Simulation summary

Compound	Method	Work of separation W$_{sep}$ [J/m2]	Shortest nearest-neighbour distance across the interface [Å]	Interface dipole potential [eV]
Ge (100) (Fd-3m) on Bi$_{2}$TeO$_{5}$ (100) (Aem2)	r²SCAN+rVV10	0.761	1.92	1.38